Calculations on an AgAuTe(001) slab (No. 12) (11.1-Å-thick slab) with PBEsol yield a density of states within about 0.2 eV of the Fermi energy of 0.249 states/eV per atom.

Calculations on a CuInSn(112̄0) slab (No. 166) (4.5-Å-thick slab) with r2SCAN+SOC (remark: doubtful) yield a density of states within about 0.2 eV of the Fermi energy of 0.407 states/eV per atom.

With AM05, we obtain for a Ti₂In₂N(112̄0) slab (No. 166) (9.4-Å-thick slab) a density of states within about 0.2 eV of the Fermi energy of 0.552 states/eV per atom.

With HSEsol, we obtain for HfVS₂Se₂ (No. 8) a density of states within about 0.2 eV of the Fermi energy of 0.215 states/eV per atom, a spin polarisation of the electronic states near the Fermi level of 55.46 % and a maximum site-projected spin moment of 1.520 μB.